Computed values

Within r2SCAN, a neutral vanadium-on-tungsten antisite defect (site 2 of 2) in V2W2S7Se [#156] (36-atom supercell, elemental reference states) (remark: doubtful: it includes the strain energy of another functional's geometry) is found to have a defect formation energy of -0.23 eV.

A neutral Sc interstitial in ScCu6O8 [Fm-3m] (30-atom cell, from the pure elements) was studied in PBEsol, where its defect formation energy equals -3.52 eV.

A neutral vacant iron site (VFe) (site 1 of 4) in NiFe7 [#166] (supercell of 32 atoms, under iron-rich conditions) was studied in r2SCAN (remark: doubtful: it includes the strain energy of another functional's geometry), where its defect formation energy equals 2.09 eV.

A neutral vacant rhodium site (VRh) in Au4RhMg2 [#139] (28-atom supercell, elemental reference states) was studied in r2SCAN, where its defect formation energy equals 1.45 eV.

Within MACE-MPA-0 (machine-learned potential), a neutral vacant rubidium site (VRb) in Mg2NaRbP2 [#99] (24-atom supercell, elemental reference states) is found to have a defect formation energy of 1.27 eV.

Within PET-OMat-S (machine-learned potential), a neutral P vacancy (next to 3 Al and 1 In) in InAl5P6 [C222] (24-atom cell, from the pure elements) is found to have a defect formation energy of 3.20 eV.

Within r²SCAN+D3(BJ), a neutral vacant indium site (VIn) in InZn2Au2 [#127] (30-atom supercell, elemental reference states) (remark: doubtful: it includes the strain energy of another functional's geometry) is found to have a defect formation energy of 0.45 eV.

Within PBEsol, a neutral vacant nitrogen site (VN) (site 2 of 4) in ScYN2 [#10] (24-atom supercell, elemental reference states) is found to have a defect formation energy of 3.25 eV.

Within PET-OMat-S (machine-learned potential), a neutral tin-on-selenium antisite defect (SnSe) (site 3 of 8) in PtSn2TiSe8 [#1] (24-atom supercell, elemental reference states) (remark: doubtful: it includes the strain energy of another functional's geometry) is found to have a defect formation energy of 0.40 eV.

A neutral vacant silver site (VAg) in AgZrHf2N [#123] (30-atom supercell, elemental reference states) was studied in r²SCAN+SOC (remark: doubtful: it includes the strain energy of another functional's geometry), where its defect formation energy equals 2.91 eV.

Within HSE06, a neutral vacant strontium site (VSr) in SnGaAg2Sr [#107] (25-atom supercell, elemental reference states) (remark: doubtful: it includes the strain energy of another functional's geometry) is found to have a defect formation energy of 3.47 eV.

Within PBEsol, a neutral Co interstitial in FeCoNi4S8 [I-4m2] (28-atom cell, from the pure elements) is found to have a defect formation energy of 0.11 eV.

Within optB86b-vdW, a neutral platinum interstitial (Pt_i) in 1T-platinum diselenide (supercell of 27 atoms, under selenium-rich conditions) (remark: doubtful: it includes the strain energy of another functional's geometry) is found to have a defect formation energy of 2.90 eV.

A neutral tellurium interstitial (Te_i) in SnPb2SeTe2 [#156] (24-atom supercell, elemental reference states) was studied in HSE06 (remark: doubtful: it includes the strain energy of another functional's geometry), where its defect formation energy equals 2.42 eV.

A neutral Sr-on-Sn antisite (site 3 of 3) in SrNb6Sn6 [P6/mmm] (26-atom cell, from the pure elements) was studied in r2SCAN, where its defect formation energy equals 1.10 eV.

Within r²SCAN-L, a neutral Ge-on-Sn antisite (site 4 of 5) in Sn5Ge2Si5 [P3m1] (36-atom cell, from the pure elements) (remark: doubtful: it includes the strain energy of another functional's geometry) is found to have a defect formation energy of -0.17 eV.

A neutral vacant palladium site (VPd) (next to 8 Pd and 4 Pt) in Pd3Pt2 [#139] (supercell of 25 atoms, under palladium-rich conditions) was studied in OFR2 (remark: doubtful: it includes the strain energy of another functional's geometry), where its defect formation energy equals 1.34 eV.

Within r2SCAN, a neutral Mg vacancy (site 1 of 3) in SrMg6Al2 [P4/mmm] (72-atom cell, from the pure elements) is found to have a defect formation energy of 1.02 eV.

A neutral vacant palladium site (VPd) in PdIr2Zr [#123] (32-atom supercell, elemental reference states) was studied in PBEsol (remark: doubtful), where its defect formation energy equals 2.81 eV.

A neutral ytterbium-on-cadmium antisite defect (YbCd) in CdYbGe [#157] (27-atom supercell, elemental reference states) was studied in r2SCAN (remark: doubtful: it includes the strain energy of another functional's geometry), where its defect formation energy equals -0.34 eV.

Within r2SCAN, a neutral hydrogen interstitial defect (H_i) in YSeF (yttrium fluoroselenide) [#62] (24-atom supercell, elemental reference states) (remark: doubtful: it includes the strain energy of another functional's geometry) is found to have a defect formation energy of 2.13 eV.

Within PBEsol, a neutral vacant tin site (VSn) in SnBa2Te3 [#164] (24-atom supercell, elemental reference states) is found to have a defect formation energy of 2.49 eV.

Within SevenNet-0 (machine-learned potential), a neutral silicon-on-nickel antisite defect (SiNi) in Ni2SrSi2 [#139] (25-atom supercell, elemental reference states) is found to have a defect formation energy of 0.44 eV.

Within BEEF-vdW, a neutral vacant cesium site (VCs) in BiAuCs2 [#63] (32-atom supercell, elemental reference states) (remark: doubtful: it includes the strain energy of another functional's geometry) is found to have a defect formation energy of 1.11 eV.